First-principles data

Crystal, Symmetry, Case, Theory, N(E) within ~0.2 eV of E_F [states/eV per atom], Strain-induced change in total energy [meV/atom], Half-trace of the in-plane stress tensor (compression negative) [GPa]
CuBa2HgO4, "P4/mmm, no. 123", "(001) plane strained biaxially by +3%, remaining dimensions unchanged", BLYP, 0.107, 16.94, 4.297